Simulation summary

LDA gives anatase TiO2 with 1 Be for Ti and 1 W for Ti in 8 formula units (lowest arrangement found, stress-free, space group P1, the ideal anatase cell's axes a ≤ b) (remark: not checked against measurements; the cell is polar, so this may be a frozen ferroelectric's response; includes local shifts around the defects) an ionic dipole moment per unit volume from formal charges of 11.9 μC/cm2.
HSE06 on r2SCAN geometries predicts that an O vacancy holding one H (charge 0; with one electron trapped on metals) in non-crystalline In–Ga–Zn oxide with [In]:[Ga]:[Zn] = 1:3:6 (remark: not checked against measurements; a learned potential made the glass; such forms are almost never the stable ones; some sites may ionize in a larger cell) has a standard deviation of the full EPR spectrum due to In, Ga and H hyperfine coupling, averaged over 14 sites of 57.3 mT, an rms width of the whole ESR spectrum from In, Ga and H hyperfine splittings (smallest of 14 sites) of 2.7 mT, a greatest overall electron spin resonance rms line width due to In, Ga and H hyperfine structure among 14 sites of 109.0 mT and a 1σ scatter over 14 sites in the square root of the second central moment of the full ESR spectrum from In, Ga and H hyperfine splittings of 38.4 mT.
LAK predicts that Ta2AlC MAX phase in P63/mmc (remark: not checked against measurements) has a specific Sharvin conductance, (0001) plane of 0.232 ×10¹⁵ S/m², a specific Sharvin conductance, (10-10) plane of 0.624 ×10¹⁵ S/m², a specific Sharvin conductance, (11-20) plane of 0.643 ×10¹⁵ S/m², a specific Sharvin conductance, (10-11) plane of 0.616 ×10¹⁵ S/m² and a ballistic conductance per area, mean over all planes of 0.530 ×10¹⁵ S/m².
r2SCAN+rVV10 predicts that the reaction Si-CH3 + HCl → Si-Cl + CH4 of one molecule with one Si-CH3 bond in porous low-k organosilicate glass (SiCOH) with two methyl groups per three Si atoms (simulated as Si27C18O45H54) (at one 1.84 Å bond picked for a low transition state, with the attacked Si bonded to O at 1.61, O at 1.63, O at 1.63 and C at 1.84 Å, and the leaving C to 3 H and 1 Si at angles of 111°, 111° and 112° to the bond) (remark: barely checked against measurements; the glass is a bond-switching model; probably about 0.2 eV too low, to judge by coupled cluster on molecules) has an energy of the transition state with respect to the separated reactants (free molecule and glass) of 1.42 eV and an activation energy relative to the molecule's lowest-energy state next to the bond of 1.84 eV.
PBEsol + Boltzmann transport with a constant mean free path predicts that hexagonal VB2 (r2SCAN structure) (remark: the same calculation in r2SCAN missed its lab check) has an apparent charge-carrier density from the modulus of the mean Hall constant at 295 K of 16.4 ×10²² cm⁻³ and a μH/λ at 295 K (mean free path λ in nm) of 0.535 cm² V⁻¹ s⁻¹.
PBEsol ΔSCF on r2SCAN+rVV10 geometries gives an O atom (bonded to C; one of 4 alike) of intact adsorbed W(CO)6 on NiSi(010) (clean surface, Pnma indexing, b = shortest axis) (coverage 0.89 per nm²) (remark: its lab check passed, but had no case like this; the thin slab distorts; the surface is metastable, as it has a lower form; a bond of the surface opens) a binding energy of the O 1s photoemission line (zero at the Fermi level, calibrated using one measured line) of 532.38 eV.
rev-vdW-DF2 gives a stack of α-In2Se3-type Ga2Se3 (fourfold side down), α-In2Se3-type Ga2Se3 (fourfold side up) and α-In2Se3-type Ga2Se3 (fourfold side down) (bottom to top) in AbBcA BcAaB AbBcA stacking (sites lettered from the bottom, anions in capitals) (remark: not checked against measurements) a perpendicular separation of neighbouring atomic planes across the gap between layers 1 and 2 from the bottom of 3.027 Å and a perpendicular separation of neighbouring atomic planes across the gap between layers 2 and 3 from the bottom of 3.252 Å.
r2SCAN+rVV10 gives CH3-for-N substitution in a suspended h-BN monolayer (remark: the same atoms are lower as another defect; one charge is never the lowest in HSE06 (negative U); such values missed their lab check) an acceptor ionization energy (0/−) of 5.86 eV and a (0/-1) charge transition level relative to the vacuum level of -0.18 eV.
HSE06 gives a dangling bond on an As atom back-bonded to one As, one Ga and one In, near the interface between Al2O3 and In0.5Ga0.5As(001) terminated by As (0.9 Å into the In0.5Ga0.5As from interface 1, the upper As-terminated (001) face of In0.5Ga0.5As against Al2O3) (remark: one site in one model) a net spin moment, q = +1 of 0.00 Bohr magnetons, a shortest bond length of the As atom, to As, charge state +1 of 2.28 Å and an IAO charge of the As atom, charge state +1 of -0.05 e.
PBEsol predicts that a (111) superlattice of perovskite SrTiO3 and LaAlO3 (3 and 1 cation planes in turn, stress-free, space group P1, pseudocubic axes a ≤ b ≤ c) (remark: not checked against measurements; the cell is polar, so this may be a frozen ferroelectric's response; omits the quantum motion that keeps real SrTiO3 non-polar) has an ionic dipole moment per unit volume from formal charges of 5.6 μC/cm2.
r2SCAN with semicore states gives an In atom (bonded to 5 O at 2.07 to 2.38 Å) in non-crystalline In–Ga–Zn oxide with [In]:[Ga]:[Zn] = 1:1:2 (defect-free, quenched sample 3) (remark: such values missed their lab check, which had only other elements; a learned potential made the glass) a quadrupole coupling constant C_Q of ¹¹⁵In of 203 MHz.
r2SCAN gives an O atom (bonded to 2 In and 2 Zn at 2.00 to 2.27 Å) in amorphous InGaZnO4 quenched at 270 K/ps (defect-free, quenched sample 3) (remark: such values missed their lab check; a learned potential made the glass; the sign means little, as η is near 1) a C_Q (e²qQ/h) of ¹⁷O of -2.22 MHz and an EFG asymmetry parameter η of 0.94.
r2SCAN predicts that substitutional sulfur on the oxygen site complexed with hydrogen in an interstitial position in monoclinic HfO2 in #14 (charge +3, at a 3-fold site of O, C1 symmetry, local vibrational mode: the highest of 2, mainly a stretch of O-H) has a mode kinetic energy fraction on the defect H of 0.94 and a mode kinetic energy fraction on O at 0.98 Å from the defect's H of 0.06.
r2SCAN+rVV10 predicts that Al(NMe2)3 adsorbed on bare Mo(110) (coverage 0.89 per nm², intact) has a surface deformation energy of 0.31 eV, a molecular deformation energy on adsorption of 1.54 eV, an adsorbate-surface interaction energy E_int at the adsorbed geometry of -5.32 eV and a nonlocal vdW term of the adsorption energy of -1.10 eV.
PBEsol ΔSCF on r2SCAN+rVV10 geometries gives a surface Ru atom (bonded to O and 9 Ru, and to F of the adsorbate; 1.2 Å below the adsorbate-free surface's top heavy atom; one of 3 alike) beside reacted SF4 (split into F3S (on Ru) and F (on Ru)) on O-precovered Ru(0001) (0.25 ML, hcp sites, 2×2) (coverage 0.99 per nm²) (remark: its lab check passed, but had no case like this; other products may be lower) a binding energy of the Ru 3d5/2 photoemission line (zero at the Fermi level, calibrated using one measured line) of 280.21 eV and a XPS chemical shift of Ru 3d5/2 from the substrate component of 0.21 eV.
HSE06 gives L10 GaTi in #123 (r2SCAN structure) an average carrier speed at the Fermi level of 6.41 ×10⁵ m/s.
scalar-relativistic ωB97M-V predicts that an isolated pair of neutral He and Ti atoms (lowest electronic state found, relative to the separate atoms) (remark: not checked against measurements) has an interatomic potential at 0.05 Å of 8933.7 eV, an interatomic potential at 0.07 Å of 5684.9 eV, an interatomic potential at 0.1 Å of 3382.0 eV, an interatomic potential at 0.125 Å of 2393.1 eV, an interatomic potential at 0.15 Å of 1784.1 eV and an interatomic potential at 0.2 Å of 1093.5 eV.
r2SCAN+rVV10 gives one triplet O2 molecule in a-SiO2 (1 OH per 6 Si, Si36O75H6 supercell) (at one cell's bottleneck, centred 0.63 Å from the nearest atom of the undisturbed glass, closest contact O to H 1.97 Å, at the transition state) (remark: the glass is a bond-switching model; the search can miss sites where the gas takes an electron or reacts) a net molecular charge (Bader) of -0.02 e, a spin population on the molecule normalised to that of the free molecule of 0.99, a molecular bond length d of 1.224 Å, a maximum displacement d_max of any glass atom of 2.04 Å and a glass deformation energy E_def of 0.77 eV.
rev-vdW-DF2 gives the band of the Si-Cl stretch of Cl bonded to Si (mixed with the motion of the slab's own bonds; one mode per cell) at the reacting site after the step HfCl4 → HfCl3* + Cl* on bare p(2x2) Si(100) slab with buckled Si–Si dimers (1.2 nm² cell) (remark: the product may have lower forms) a harmonic wavenumber of 503 cm-1.
optB88-vdW//rev-vdW-DF2 predicts that CH3OH* → CH3* + OH* on W(110) (remark: not checked against measurements) has a reaction energy E_rxn, non-interacting separate adsorbates of -1.73 eV.
r2SCAN+rVV10//rev-vdW-DF2 gives the reaction Ir(chd)* + O* → Ir* + cyclo[CH(O)CHCH2CH2CHCH]* on Ir(211) (chd: 1,3-cyclohexadiene) (remark: this method puts whole depositions too far uphill) a reaction energy E_rxn, non-interacting separate adsorbates of 1.50 eV.
transition-state theory on r2SCAN+rVV10 gives the reaction GeH4(g) + Cl* → GeH3* + HCl(g) (exchange with a surface group; the two bonds swap partners) at a surface Ge atom next to Si on Cl-terminated Si(001)-(2×1) (2.36 nm² cell) (remark: not checked against measurements) a log rate (base 10, s⁻¹ per free site) with the gas at 1 Torr as the initial state, at 400 °C of -7.6, a log rate (base 10, s⁻¹ per free site) with the gas at 1 Torr as the initial state, at 600 °C of -5.1, a log rate (base 10, s⁻¹ per free site) with the gas at 1 Torr as the initial state, at 800 °C of -3.5 and a log rate (base 10, s⁻¹ per free site) with the gas at 1 Torr as the initial state, at 1000 °C of -2.3.
r2SCAN+rVV10 on r2SCAN geometries gives an Sb atom dissolved interstitially in amorphous Si2N2O (charge 0, mean over cells) (remark: not checked against measurements; a learned potential made the glass; the guest binds to a flaw of the glass in some cells) a migration energy barrier to a distance of 10 Å, referenced to the lowest site of 3.97 eV.
optB88-vdW on rev-vdW-DF2 geometries predicts that an ordered monolayer of the thiol C8H18S (R-SH → RS* + ½ H2, R = octyl) on unmodified copper (111) (remark: not checked against measurements; without the metal adatoms that real thiolates bind; a small difference, which magnifies errors) has an incremental reaction energy per added molecule (3.64 → 4.55 nm⁻², negative if exothermic) of -1.9 eV and an incremental reaction energy per added molecule (4.55 → 5.21 nm⁻², negative if exothermic) of -1.8 eV.